Computed values

With HSE06, we obtain for neutral interstitial C in hexagonal B6 Hf1 Sc2 (space group P6/mmm, #191) (27-atom supercell) a N(E) within ~0.4 eV of E$_F$ of 0.174 states/eV per atom.

Calculations on a neutral S vacancy in TiMoS2Te2 (space group P-6m2) (24-atom cell) with r2SCAN+D3(BJ) yield a N(E) within ~0.4 eV of E$_F$ of 0.433 states/eV per atom, a net spin magnetic moment per cell of 0.003 μ_B and a maximum local spin moment of 0.000 μ_B.

With r²SCAN, we obtain for rhombohedral Cu2 Mg4 Ni1 (space group R$\bar{3}$m, #166) a N(E) within ~0.4 eV of E$_F$ of 0.368 states/eV per atom.

Calculations on Ge substituting for Al (next to 8 Al and 4 Mg) in MgAl2 (space group Fddd) (1 in 16) with r2SCAN+SOC yield a N(E) within ~0.4 eV of E$_F$ of 0.393 states/eV per atom.

With r²SCAN, we obtain for tetragonal Ru1 Ta3 W2 (space group P4/mmm, #123) a N(E) within ~0.4 eV of E$_F$ of 0.493 states/eV per atom.

Calculations on Ge substituting for Si in Nb5Si2P (space group Fmmm) (1 in 8) with HSE06 yield a N(E) within ~0.4 eV of E$_F$ of 0.417 states/eV per atom.

Calculations on a Ga dopant on a Si site in tetragonal Ag1 Pt5 Si1 (space group P4/mmm, #123) (sublattice concentration 1/4) with HSE06 yield a N(E) within ~0.4 eV of E$_F$ of 0.550 states/eV per atom.

Calculations on a neutral Ga vacancy defect (5-fold site) in tetragonal Ca1 Ga2 Pd1 Pt1 (space group P4/nmm, #129) (30-atom supercell) with PBEsol yield a N(E) within ~0.4 eV of E$_F$ of 0.428 states/eV per atom.

With r2SCAN+SOC, we obtain for monoclinic C1 Hf5 N5 Ti1 (space group Pm, #6) a N(E) within ~0.4 eV of E$_F$ of 0.302 states/eV per atom.

With r2SCAN+D3(BJ), we obtain for an O dopant on a Se site (site 3 of 4) in 4H-NbSe$_2$ (sublattice concentration 1/24) a N(E) within ~0.4 eV of E$_F$ of 0.710 states/eV per atom.

With rev-vdW-DF2, we obtain for η2-AlCu a N(E) within ~0.4 eV of E$_F$ of 0.205 states/eV per atom.

With LDA, we obtain for Sc4CS3 (space group I4/mmm) a N(E) within ~0.4 eV of E$_F$ of 0.317 states/eV per atom.

With PBEsol, we obtain for a neutral C interstitial in ZrNbGe2Sb2 (space group P4mm) (24-atom cell) a N(E) within ~0.4 eV of E$_F$ of 0.325 states/eV per atom.

Calculations on monoclinic Al3 Ba1 Mg9 (space group C2/m, #12) with r2SCAN+SOC yield a N(E) within ~0.4 eV of E$_F$ of 0.389 states/eV per atom.

Calculations on trigonal Al1 Mg2 Y3 (space group P$\bar{3}$m1, #164) with optPBE-vdW yield a N(E) within ~0.4 eV of E$_F$ of 0.880 states/eV per atom.

With rMS-RPBEl, we obtain for trigonal Al3 Pt2 (space group P$\bar{3}$m1, #164) a N(E) within ~0.4 eV of E$_F$ of 0.184 states/eV per atom.

Calculations on a Hg dopant on a Zn site in rhombohedral Rh4 Sc1 Zn1 Zr2 (space group R$\bar{3}$m, #166) (sublattice concentration 1/4) with N12 yield a N(E) within ~0.4 eV of E$_F$ of 0.592 states/eV per atom.

With MS-PBEl, we obtain for a neutral Hf vacancy defect (site 1 of 3) in rhombohedral Hf3 N5 Nb1 Ti1 (space group R3m, #160) (40-atom supercell) a N(E) within ~0.4 eV of E$_F$ of 0.309 states/eV per atom.

Calculations on Cr substituting for Fe (next to 4 Co, 4 Fe and 4 Pd) in Fe5Co2Pd2Ni (space group P4/mmm) (4% Cr) with PBEsol (remark: doubtful) yield a N(E) within ~0.4 eV of E$_F$ of 0.891 states/eV per atom, a DOS spin polarization near E$_F$ of -51.26 %, a net spin magnetic moment per cell of 84.9 μ_B and a maximum local spin moment of 2.826 μ_B.

Calculations on a neutral Mg vacancy defect in trigonal Eu1 Mg2 Sb2 (space group P$\bar{3}$m1, #164) (30-atom supercell) with r²SCAN yield a N(E) within ~0.4 eV of E$_F$ of 1.331 states/eV per atom, a DOS spin polarization near E$_F$ of 93.40 %, a net spin magnetic moment per cell of 40.03 μ_B and a maximum local spin moment of 6.469 μ_B.

With PBEsol, we obtain for Zn substituting for Pd in SrRhPdP2 (space group I-4m2) (1 in 5) a N(E) within ~0.4 eV of E$_F$ of 0.563 states/eV per atom.

With HSE12s, we obtain for a neutral B vacancy defect in triclinic B2 La5 N4 O2 (space group P$\bar{1}$, #2) (26-atom supercell) a N(E) within ~0.4 eV of E$_F$ of 0.149 states/eV per atom.

Calculations on a neutral C vacancy defect (site 4 of 4) in monoclinic ordered W$_{0.5}$Mo$_{1.5}$C (space group P2, #3) (24-atom supercell) with PBEsol yield a N(E) within ~0.4 eV of E$_F$ of 0.557 states/eV per atom.

Calculations on neutral Mo on the Ga site in tetragonal Co1 Ga1 Mo1 (space group I4mm, #107) (27-atom supercell) with HSE06 yield a N(E) within ~0.4 eV of E$_F$ of 0.370 states/eV per atom, a DOS spin polarization near E$_F$ of -24.92 % and a maximum local spin moment of 1.735 μ_B.